DFT results

| formula | case | functional | remark | result |
|---|---|---|---|---|
| Ca-Nb co-doped m-ZrO2 (P21/c), 6.25 cat% Ca and 12.5 cat% Nb | σ = 0, single SQS configuration, Zr26Nb4Ca2O64 | r2SCAN+rVV10 | - | mass density 5.726 g/cm3; effective polar phonon frequency 340 1/cm |
| rutile titanium(IV) oxide | Pt_Ti, spin magnetic moments of 1 and 0 μB in charge states -1 and -2, respectively | r2SCAN meta-GGA | the spin is unsure; depends on the cell's size | ΔQ (-1/-2) 0.82 amu^½ Å; largest single-atom relaxation between charge states -1 and -2 0.03 Å |
| protolytic elimination of HCl from Nb(NH2)3Cl2 + NH3 to form Nb(NH2)4Cl in the gas phase | - | ωB97X-D3(BJ) | - | reaction entropy ΔSr (298 K, 1 bar) -16.0 J/(mol K); zero-point energy correction to the reaction enthalpy -7.8 kJ mol⁻¹ |
| amorphous phase of In-Ga-Zn-O with 5:1:3 cation stoichiometry | Zn atom (bonded to 4 O; 3.76 Å from the defect) at an O vacancy holding one H (charge -1; as H on metal; the missing O was bonded to 3 In and 1 Zn; nearest metals In at 2.0 Å, In at 2.0 Å, Zn at 2.3 Å, In at 2.5 Å and In at 3.7 Å) | HSE06 on r2SCAN geometries | such values missed their lab check; a learned potential made the glass; it may ionize in a larger cell; metals trap two of the electrons, and in HSE06 such forms are almost never as stable as charge +1 | ⁶⁷Zn C_Q 18.9 MHz |